Simulation summary

CrPt7 in I4/mmm, #139 by r2SCAN meta-GGA => energy of formation -0.18 eV/atom
Ta9Cu in Cmmm, #65 by PET-OMat-S (machine-learned potential) => energy of formation 0.03 eV/atom
TaPt2 in Immm, #71 by RPA@r²SCAN => energy of formation -0.79 eV/atom
Si2S3 in P-31m by HSE06 hybrid DFT (remark: doubtful: it includes the strain energy of another functional's geometry) => energy of formation -0.29 eV/atom
Hf3SnO8 in Cmmm, #65 by r2SCAN meta-GGA => energy of formation -3.18 eV/atom
VPb in P213, #198 by BEEF-vdW => energy of formation 0.61 eV/atom
Y3Co2In3 in P-62m, #189 by HSE06 hybrid DFT => energy of formation -0.23 eV/atom
HfTi2Pd4Sb4 in Ama2, #40 by r2SCAN meta-GGA => energy of formation -0.70 eV/atom